DFT results

Calculations on TiRuIr₂Si₅ [P3m1] with PET-OMat-S (machine-learned potential) yield a formation energy of -0.53 eV per atom.
Calculations on PbAg₂AlSe₄ [I222] with LDA (remark: doubtful: it includes the strain energy of another functional's geometry) yield a formation energy of -0.38 eV per atom.
With HSE06, we obtain for CrAlF6 [Fm-3m] (remark: doubtful: it includes the strain energy of another functional's geometry) a formation energy of -3.38 eV per atom.
With rSCAN, we obtain for CdIn₂O₄ [P-42m] a formation energy of -1.41 eV per atom.
With WC, we obtain for CsIrS₂ [P6₃/mmc] (remark: doubtful: it includes the strain energy of another functional's geometry) a formation energy of -0.74 eV per atom.
Calculations on Ta₂MnRu₃ [P4/mmm] with PET-OMat-S (machine-learned potential) yield a formation energy of -0.28 eV per atom.
With SevenNet-l3i5 (machine-learned potential), we obtain for Rh₂NiCu₂Al₅ [Cm] a formation energy of -0.62 eV per atom.
With LDA, we obtain for La3Ni2O6 [I4/mmm] (remark: doubtful: it includes the strain energy of another functional's geometry) a formation energy of -2.86 eV per atom.
With PBEsol, we obtain for BeTl₂TiTe₄ [Fmm2] a formation energy of -0.32 eV per atom.
Calculations on Co₄PdSi₅ [P4/m] with SevenNet-l3i5 (machine-learned potential) yield a formation energy of -0.41 eV per atom.
With SevenNet-0+D3(BJ) (machine-learned potential), we obtain for C₆H₁₈B₃Cl₆N₃Ge₃ [R3c] a formation energy of -0.57 eV per atom.
Calculations on ordered Ta₀.₅Nb₀.₅Co₂ [P6₃mc] (ferromagnetic) with LDA (remark: doubtful: it includes the strain energy of another functional's geometry) yield a formation energy of -0.27 eV per atom.